DFT results

compound & system & method & remark & result \\
\hline
silicon dangling bond backed by two Si and one Ge near the interface of HfO2/SiO2 on Si0.75Ge0.25(001) biaxially strained to Si & depth 0.5 Å in Si0.75Ge0.25 from interface 1, upper Si0.75Ge0.25(001)/SiO2 interface & r2SCAN meta-GGA & one site in one model; the same calculation in HSE06 failed its lab check on Si and SiC & (0/-1) charge transition level above the VBM of Si0.75Ge0.25 0.34 eV \\
•Ge≡Si3 dangling-bond center close to the SiO2/relaxed Si0.75Ge0.25(001) interface & within Si0.75Ge0.25, 0.6 Å from interface no. 2 & HSE06 hybrid DFT & one site in one model; this method failed its lab check on Si and SiC & (0/-1) charge transition level above the VBM of Si0.75Ge0.25 0.32 eV; trap depth below the Si0.75Ge0.25 conduction band edge, 0/-1 transition 0.69 eV; 0/-1 trap level above the valence band edge of amorphous SiO2 4.35 eV; thermodynamic transition level (0/-1), energy below the conduction band minimum of amorphous SiO2 3.12 eV \\
Si vacancy near the interface of pseudomorphic Si0.75Ge0.25 on Si(001) & 7.6 Å from interface 1 on the Si0.75Ge0.25 side, at a site with 1 Ge and 3 Si nearest neighbours & r2SCAN meta-GGA & one site in one model; one charge is only metastable; the same calculation in HSE06 missed its lab check & (+2/+1) charge transition level above the VBM of Si0.75Ge0.25 -0.25 eV; (+1/0) charge transition level above the VBM of Si0.75Ge0.25 -0.21 eV \\